Computed values

- monoclinic Sc3NO3 (space group #11), (010) slab, 7.8 Å film: DFT-HSE06 CBM depth below vacuum 2.4 eV
- NaLuO2 (space group R-3m), (11-20) surface, 9.9 Å film: DFT-HSE06 CBM depth below vacuum 1.4 eV
- Li2CaBr4 (space group C2/m), (110) surface, 12.1 Å film: TASK CBM depth below vacuum 0.9 eV
- tetragonal Li2BaGeO4 (space group #121), (100) slab, 13.4 Å film: HISS+SOC CBM depth below vacuum 2.2 eV
- Bi2Se2Te, substitutional S impurity at the Se site (S_Se) (3-fold site) in a sheet, 25% S: DFT-r2SCAN (remark: doubtful) CBM depth below vacuum 4.4 eV
- tetragonal CaMgGe (space group #129), (001) slab, 14.6 Å film: DFT-HSE06 CBM depth below vacuum 1.7 eV
- orthorhombic strontium metasilicate (SrSiO3) (space group #33), (010) slab, 16.9 Å film: HSE12s CBM depth below vacuum 1.2 eV
- rhombohedral Li3CuCl4 (space group #160), (11-20) slab, 9.5 Å film: HISS CBM depth below vacuum 1.9 eV
- monoclinic IrSnS4 (space group #10), 2D slab, 2 layers: optB88-vdW CBM depth below vacuum 5.5 eV
- ferruccite (NaBF4) (space group Cmcm), (100) surface, 6.8 Å film: HSE06@PBE CBM depth below vacuum 1.1 eV
- rhombohedral In5NAs3Sb (space group #160), (11-20) slab, 6.3 Å film: SG4 CBM depth below vacuum 4.2 eV
- BeTl2SiTe4, thin film exposing the (100) face, about 8 Å thick (on the ordered crystal's own axes): HISS CBM depth below vacuum 4.8 eV
- Hf2TiSe6, sheet: DFT-PBEsol CBM depth below vacuum 5.3 eV
- monoclinic Pb6Se5Te (space group #12), (010) slab, 19.6 Å film: DFT-PBEsol CBM depth below vacuum 4.3 eV
- triclinic niobium oxide dibromide (NbOBr2) (space group #2), 2D slab, 1 layer: DFT-r2SCAN CBM depth below vacuum 4.8 eV
- tetragonal MgHfNi2Bi2 (space group #122), (110) slab, 6.5 Å film: HISS CBM depth below vacuum 4.0 eV